First-principles data

| Formula | Space group | Case | experiment | Method | Remark | Net moment [μB per atom] |
|---|---|---|---|---|---|---|
| Fe₂Ge | #194 | - | - | MS1 | - | 1.45 |
| MnNi2Zn4 | R-3m | - | - | GAM | - | 0.66 |
| Fe2Pt2Al | C2/m | - | - | optB88-vdW | - | 1.08 |
| Er₂BiTe | #166 | - | - | WC | - | 1.23 |
| CoGe₂ | #58 | fixed IrGe₂ cell | - | r²SCAN+rVV10 | - | 0.30 |
| NiWO₄ | #2 | - | - | BEEF-vdW | not the ground state | 0.33 |
| CoNi₃ | #123 | - | Co0.25Ni0.75 (alloy, fcc, Fm-3m): saturation moment per atom = 0.876 μB (298 K) | HSE06 | - | 1.11 |
| corundum-type V2O3 | R-3c | - | - | HSEsol | - | 0.80 |
| TaReS₃Te | #156 | - | - | LDA | - | 0.00 |
| Hf₂VW | #225 | - | - | PBEsol | - | 0.64 |
| NaMoTl₂F₆ | #225 | - | - | HSE06 | - | 0.30 |
| Hf2Mn3Fe | R-3m | -1% uniaxial strain along [0001] | - | r²SCAN | - | 0.92 |